Formula  Space group  Case  Method  Remark  Result
wurtzite aluminum nitride  -  P_N, total magnetization (μB): 1 for q = +3, 0 for q = +2  hybrid DFT (HSE06)  the same atoms are lower as another defect; such values missed their lab check  Franck–Condon shift d_FC in charge state +3, from the geometry of charge state +2 0.77 eV; Huang-Rhys parameter for charge state +3, from the relaxed geometry of charge state +2 13; effective phonon frequency ħΩ for charge state +3 in the +3/+2 configuration coordinate diagram 51 meV; Franck–Condon shift d_FC in charge state +2, from the geometry of charge state +3 0.87 eV; Huang-Rhys parameter for charge state +2, from the relaxed geometry of charge state +3 14; effective phonon frequency ħΩ for charge state +2 in the +3/+2 configuration coordinate diagram 56 meV
monoclinic hafnium dioxide  No. 14  V_O–Ba_Hf complex, O site surrounded by 3 Hf atoms averaging 2.08 Å away, m_tot(q = -1) = 1 μB, m_tot(q = -2) = 0 μB  DD-r²SCAN  such values missed their lab check  Franck–Condon shift d_FC in charge state -1, from the geometry of charge state -2 0.99 eV; Huang-Rhys parameter for charge state -1, from the relaxed geometry of charge state -2 30; effective phonon frequency ħΩ for charge state -1 in the -1/-2 configuration coordinate diagram 26 meV; Franck–Condon shift d_FC in charge state -2, from the geometry of charge state -1 0.90 eV; Huang-Rhys parameter for charge state -2, from the relaxed geometry of charge state -1 29; effective phonon frequency ħΩ for charge state -2 in the -1/-2 configuration coordinate diagram 24 meV
sapphire (aluminium oxide)  -  W_Al, total magnetization (μB): 2 for q = -1, 1 for q = -2  DFT (r2SCAN)  one charge is never the lowest (negative U); one charge would lose its carrier to a band; a lower state was found; such values missed their lab check  Franck–Condon shift d_FC in charge state -1, from the geometry of charge state -2 2.52 eV; Huang-Rhys parameter for charge state -1, from the relaxed geometry of charge state -2 67; effective phonon frequency ħΩ for charge state -1 in the -1/-2 configuration coordinate diagram 34 meV; effective phonon frequency ħΩ for charge state -2 in the -1/-2 configuration coordinate diagram 31 meV
4H-silicon carbide  -  P_C–Mg_Si complex, on the quasi-cubic site of C and the quasi-cubic site of Si, net spin 1 μB at charge 0 and 0 μB at charge -1  DFT (r2SCAN)  such values missed their lab check  Franck–Condon shift d_FC in charge state 0, from the geometry of charge state -1 0.21 eV; Huang-Rhys parameter for charge state 0, from the relaxed geometry of charge state -1 3.1; effective phonon frequency ħΩ for charge state 0 in the 0/-1 configuration coordinate diagram 50 meV; Franck–Condon shift d_FC in charge state -1, from the geometry of charge state 0 0.33 eV; Huang-Rhys parameter for charge state -1, from the relaxed geometry of charge state 0 4.6; effective phonon frequency ħΩ for charge state -1 in the 0/-1 configuration coordinate diagram 61 meV
β-silicon nitride  No. 176  Mg_Si–Hf_Si complex, total magnetization (μB): 1 for q = -1, 0 for q = -2  DFT (r2SCAN)  from an extrapolated curve; such values missed their lab check  Franck–Condon shift d_FC in charge state -1, from the geometry of charge state -2 0.58 eV; Huang-Rhys parameter for charge state -1, from the relaxed geometry of charge state -2 10
diamond cubic silicon  -  B_Si–Au_Si complex, total magnetization (μB): 2 for q = 0, 3 for q = -1  DD-r²SCAN  the spin is unsure; the pair isn't bound at some charges; such values missed their lab check  Franck–Condon shift d_FC in charge state 0, from the geometry of charge state -1 0.08 eV; Huang-Rhys parameter for charge state 0, from the relaxed geometry of charge state -1 4.0; effective phonon frequency ħΩ for charge state 0 in the 0/-1 configuration coordinate diagram 21 meV; Franck–Condon shift d_FC in charge state -1, from the geometry of charge state 0 0.09 eV; Huang-Rhys parameter for charge state -1, from the relaxed geometry of charge state 0 4.1; effective phonon frequency ħΩ for charge state -1 in the 0/-1 configuration coordinate diagram 21 meV
wurtzite gallium(III) nitride  -  V_Ga–In_Ga complex, total magnetization (μB): 2 for q = +1, 3 for q = 0  HISS  the same atoms are lower as another defect; may be a broken-symmetry spin state; the spin is unsure; such values missed their lab check  Franck–Condon shift d_FC in charge state +1, from the geometry of charge state 0 0.68 eV; Huang-Rhys parameter for charge state +1, from the relaxed geometry of charge state 0 19; effective phonon frequency ħΩ for charge state +1 in the +1/0 configuration coordinate diagram 31 meV; Franck–Condon shift d_FC in charge state 0, from the geometry of charge state +1 0.58 eV; Huang-Rhys parameter for charge state 0, from the relaxed geometry of charge state +1 16; effective phonon frequency ħΩ for charge state 0 in the +1/0 configuration coordinate diagram 30 meV
α-quartz silicon dioxide  -  B_i, total magnetization (μB): 0 for q = +3, 1 for q = +2  HISS  one charge is never the lowest (negative U); an unsure charge correction; such values missed their lab check  Franck–Condon shift d_FC in charge state +3, from the geometry of charge state +2 3.80 eV
HZO (HfZrO4)  No. 7  Sb_Hf, total magnetization (μB): 1 for q = -4, 0 for q = -5  DD-r²SCAN  one charge is never the lowest (negative U); the same atoms are lower as another defect; an unsure charge correction; such values missed their lab check  Franck–Condon shift d_FC in charge state -4, from the geometry of charge state -5 1.29 eV; Huang-Rhys parameter for charge state -4, from the relaxed geometry of charge state -5 48; effective phonon frequency ħΩ for charge state -4 in the -4/-5 configuration coordinate diagram 22 meV; Franck–Condon shift d_FC in charge state -5, from the geometry of charge state -4 1.17 eV; Huang-Rhys parameter for charge state -5, from the relaxed geometry of charge state -4 40; effective phonon frequency ħΩ for charge state -5 in the -4/-5 configuration coordinate diagram 24 meV